First-principles data

PET-OMat-S (machine-learned potential) run on PtMn3 (space group P63/mmc), +4.5% strain along [1-100], no Poisson relaxation finished: energy relative to the unstrained cell = 14.99 meV/atom, uniaxial stress, positive in tension = 8.909 GPa
hybrid DFT (HSE06) run on Mn2HgCdS4 (space group P3m1) (remark: not the ground state) finished: net moment = 1.2 μB per atom